Simulation summary

When TbNi2P2 (space group I4/mmm) is calculated with DFT-r2SCAN, the imaginary dielectric function ε2 (interband only) at 3 eV is 12 and the imaginary dielectric function ε2 (interband only) at 5 eV is 7.6. When the 57Fe nuclear gamma resonance (NGR) spectrum of FeGeS (space group P2_1/c) is calculated with DFT-r2SCAN, the Fe Mössbauer shift δ (w.r.t. alpha-Fe) is 0.29 mm/s, the quadrupole splitting ΔEQ of Fe is 1.68 mm/s, the principal EFG component Vzz at the Fe site is 8.74 ×10²¹ V/m² and the ηQ(Fe) is 0.99. We ran DFT-r2SCAN on Mg2SbH (space group P2_1/m) and found that its distance to the convex hull is 58 meV atom⁻¹, its cohesive energy is 2.44 eV/atom, its volumetric mass density is 3.16 g/cm3 and its formation energy per atom including spin-orbit coupling is -0.364 eV/atom. When YSc2Sb3 (space group I4/mmm) is calculated with DFT-HSE06, the calculated E_gap is 0.00 eV.